Simulation summary

Al2Pt3Si4 (space group P-3m1), (0001) surface | DFT-r2SCAN | surface energy 0.82 J m-2
Ti5Re21Si3 (space group R3m) | DFT-r2SCAN | crystal density 16.35 g/cc | ΔE vs. competing phases 31 meV/atom | atomization energy per atom 7.07 eV per atom | N(EF) 0.50 per eV per atom
AgBa2O4Sc (space group P4/mmm) | DFT-r2SCAN | ΔHf -2.72 eV per atom
silver aluminum ditelluride (space group I-42d), H interstitial (H_i) | r2SCAN, against HSE06's band edges | position of the defect's donor level below E_CBM 1.19 eV | defect acceptor level above the valence band edge 0.88 eV | deepest defect level measured from the nearest band edge 0.88 eV | formation energy of interstitial H⁺ with the Fermi level at the valence band maximum 1.05 eV
Co8Ga4GeSc18Si (space group P4/mmm) | DFT-r2SCAN | modulus of elasticity in shear 52 GPa | Young modulus 129 GPa
BeCdTe2 (space group Cc) | r2SCAN+rVV10 | modulus of elasticity in shear 24 GPa | Young modulus 62 GPa
AsHfO5Tl (space group P4_1), (100) surface | DFT-r2SCAN (remark: may be polar) | surface energy 0.95 J m-2
MgMo3Se4 (space group P-1) | DFT-r2SCAN | ΔHf -0.79 eV per atom
Cu2F12Sr3 (space group Ia-3d) | r2SCAN, with faces that a learned potential relaxed and DFT didn't | 5 nm particle formation energy from slabs optimized with a machine learning potential rather than DFT -2.949 eV per atom
Cd21PtSe22 (space group P-1) | DFT-HSE06 | ΔHf -0.59 eV per atom
Te12Th3Y4 (space group Cm) | r2SCAN+D4 | net magnetic moment μ 0.00 μB/atom
tricalcium orthophosphate (space group P2_1/c) | DFT-HSE06 | calculated minimum direct band gap 6.61 eV
Ba3C6Sr (space group Pm) | r2SCAN+rVV10 | modulus of elasticity in shear 16 GPa | Young modulus 44 GPa
AsBrCdSe2 (space group C2/m) | DFT-HSE06 | calculated minimum direct band gap 1.47 eV | calculated energy gap including spin-orbit interaction 1.43 eV
Cd2HgTe3 (space group Cmc2_1) | r2SCAN+rVV10 | bulk elastic modulus 43 GPa
AlOsNCl6 (space group Pc) | r2SCAN+rVV10 | ΔHf -0.94 eV per atom
Cu3ISe48Ti24Zn (space group Pm) | r2SCAN+rVV10 | exfoliation energy 9.2 meV/Å²
AlCaGeLaN4 (space group P2_1) | DFT-HSE06 | ΔHf -0.97 eV per atom
F6N2Zr3 (space group P-62m) | DFT-HSE06 | calculated minimum direct band gap 4.58 eV | calculated energy gap including spin-orbit interaction 4.36 eV | crystal density 4.41 g/cc | ΔE vs. competing phases 113 meV/atom
CsCl-type strontium monoxide | DFT-r2SCAN | bulk elastic modulus 102 GPa; vs lab value: SrO (NaCl type, Fm-3m): bulk modulus = 91 GPa (mean cation polyhedral modulus, equals crystal's by symmetry)
Al2BaC2 (space group I4/mcm), (001) surface | DFT-r2SCAN (remark: may be polar) | surface energy 0.99 J m-2
Ca3CdSe4 (space group I4/mmm) | DD-r2SCANH with spin-orbit coupling | excess of the smallest direct bandgap over the fundamental bandgap at the DD-r2SCANH level 0.10 eV
B5GeSi (space group P2_1/c) | DFT-r2SCAN | calculated VBM–CBM gap 1.53 eV
lithium iridate (space group P2_1/m), (001) surface | PET-MAD, on structures that it relaxed and DFT didn't (remark: on (001), with the saddle 0.76 eV below the gas) | dissociative adsorption barrier of gas-phase H2O (MLIP, on MLIP-relaxed structures) 0.00 eV